DFT results

Within r2SCAN+rVV10, ZrCp(NMe2)3 adsorbed on fluorinated monoclinic ZrO2(-111), with 18.0 F per nm² (coverage 0.75 per nm², intact) (remark: the surface is metastable, as it has a lower form; a bond of the surface opens) is found to have a shortest bond from adsorbate N to surface Zr of 2.35 Å, a largest change in Zr-N bond length on adsorption of 0.347 Å, a largest change in Zr-C bond length on adsorption of -0.050 Å and a largest change in C-N bond length on adsorption of 0.041 Å.